{"formula": "interstitial N impurity in the subsurface of Rh(211) (stepped)", "case": "1.4 N/nm², most stable site at a depth of 2.15–4.3 Å", "xc": "rev-vdW-DF2", "remark": "this method missed its lab check on pure metals", "nitrogen absorption energy (gas reference: NH₃ minus 3/2 H₂, negative for exothermic uptake) [eV]": 2.43, "energy relative to adsorbed N [eV]": 2.36}
{"formula": "interstitial nitrogen just below the silicon-terminated (10-12) surface of NbSi₂", "case": "1.0 N/nm², most stable site at a depth of 2.15–4.3 Å", "xc": "rev-vdW-DF2", "remark": "this method missed its lab check on pure metals", "nitrogen absorption energy (gas reference: NH₃ minus 3/2 H₂, negative for exothermic uptake) [eV]": 1.97, "energy relative to adsorbed N [eV]": 2.42}
{"formula": "subsurface N_i beneath Al/Ru-terminated RuAl(110)", "case": "1.3 N/nm², most stable site at a depth of 2.15–4.3 Å", "xc": "rev-vdW-DF2", "remark": "this method missed its lab check on pure metals", "nitrogen absorption energy (gas reference: NH₃ minus 3/2 H₂, negative for exothermic uptake) [eV]": 1.16, "energy relative to adsorbed N [eV]": 1.26}
{"formula": "subsurface interstitial P under the Mo(100) surface", "case": "1.3 P atoms/nm², most stable site 2.15 to 4.3 Å deep", "xc": "RPBE on rescaled rev-vdW-DF2 geometries", "remark": "the same calculation in rev-vdW-DF2 missed its lab check on pure metals", "phosphorus absorption energy (gas reference: PH₃ minus 3/2 H₂, negative for exothermic uptake) [eV]": 3.30, "energy relative to adsorbed P [eV]": 6.22}